Computed values

| Formula | Symmetry | System | Functional | Remark | Result |
|---|---|---|---|---|---|
| TaIr2Co | Amm2 | - | r2SCAN meta-GGA | - | density of electronic states g(E) within roughly 0.2 eV on either side of the Fermi level 0.523 states/eV per atom; G_VRH 172.5 GPa; VRH Young's modulus 439.0 GPa; Poisson's ratio from the Hill-averaged bulk and shear moduli 0.272; longitudinal sound speed in the polycrystalline material 5.445 km/s; polycrystalline transverse sound velocity 3.046 km/s |
| Ru₃NiAl₄ | Cmmm, no. 65 | uniaxial strain ∥ [001]: -0.8% | BLYP | - | density of electronic states g(E) within roughly 0.2 eV on either side of the Fermi level 0.493 states/eV per atom |
| LuZr₄TiGe₄ | P4/m, no. 83 | - | revTPSS | - | density of electronic states g(E) within roughly 0.2 eV on either side of the Fermi level 0.939 states/eV per atom |
| TiMoN2 | P63/mmc | +1.5% shear strain between [1-100] and [0001] | DFT (PBEsol) | - | density of electronic states g(E) within roughly 0.2 eV on either side of the Fermi level 0.409 states/eV per atom; elastic strain energy 1.593 meV atom⁻¹; shear stress 3.530 GPa |
| Y4HfAu5 | P4/mmm | - | r2SCAN meta-GGA | doubtful | density of electronic states g(E) within roughly 0.2 eV on either side of the Fermi level 0.730 states/eV per atom |
| B2 RuGa | Pm-3m | +1.5% biaxial strain in the (001) plane | HSEsol | - | density of electronic states g(E) within roughly 0.2 eV on either side of the Fermi level 0.527 states/eV per atom; avg. Fermi velocity v_F 8.402 10⁵ m/s |
| MnCo₇ | P-6m2, no. 187 | - | r2SCAN meta-GGA | - | density of electronic states g(E) within roughly 0.2 eV on either side of the Fermi level 0.856 states/eV per atom; spin polarisation in the vicinity of the Fermi level -67.87 %; max. atomic spin moment m_s 3.410 μB |
| CaCo₅ | P6/mmm, no. 191 | under +3.6% shear between [11-20] and [1-100] | DFT (PBEsol) | - | density of electronic states g(E) within roughly 0.2 eV on either side of the Fermi level 1.490 states/eV per atom; spin polarisation in the vicinity of the Fermi level -81.74 %; max. atomic spin moment m_s 1.639 μB; elastic strain energy 2.584 meV atom⁻¹; shear stress 1.806 GPa |
| CoPtGa₈ | Cmmm, no. 65 | - | r2SCAN meta-GGA | - | density of electronic states g(E) within roughly 0.2 eV on either side of the Fermi level 0.460 states/eV per atom |
| MgZr₄In₅ | P4/mmm, no. 123 | - | DFT-LDA | - | density of electronic states g(E) within roughly 0.2 eV on either side of the Fermi level 0.604 states/eV per atom |
| YLuAu₆ | Pmm2, no. 25 | uniaxial ε_[001] = +1.5%, ε_⊥ = 0 | r2SCAN-L | - | density of electronic states g(E) within roughly 0.2 eV on either side of the Fermi level 0.331 states/eV per atom |
| CoB | Pnma | - | r2SCAN-L | doubtful: the average over energy may be far from the value at the Fermi level itself, and can even change the other way | density of electronic states g(E) within roughly 0.2 eV on either side of the Fermi level 0.217 states/eV per atom |
| Mg6AgGa2 | P-62m | - | MS1 | - | density of electronic states g(E) within roughly 0.2 eV on either side of the Fermi level 0.374 states/eV per atom |
| RuCoNi₂ | Imm2, no. 44 | uniaxial strain ∥ [001]: +1.5% | OFR2 | - | density of electronic states g(E) within roughly 0.2 eV on either side of the Fermi level 1.212 states/eV per atom; avg. Fermi velocity v_F 2.493 10⁵ m/s; spin polarisation in the vicinity of the Fermi level -22.98 %; max. atomic spin moment m_s 1.676 μB |
| Sc₃Cu₄ | I4/mmm, no. 139 | - | r2SCAN meta-GGA | - | density of electronic states g(E) within roughly 0.2 eV on either side of the Fermi level 0.516 states/eV per atom; spin polarisation in the vicinity of the Fermi level 30.22 %; G_VRH 42.77 GPa; VRH Young's modulus 111.5 GPa; stiffness matrix element C11 130.4 GPa; stiffness matrix element C12 77.88 GPa |
| Fe5Ir4 | I4/mmm | - | DFT-LDA | not the ground state | density of electronic states g(E) within roughly 0.2 eV on either side of the Fermi level 1.403 states/eV per atom; spin polarisation in the vicinity of the Fermi level -0.25 %; max. atomic spin moment m_s 1.604 μB |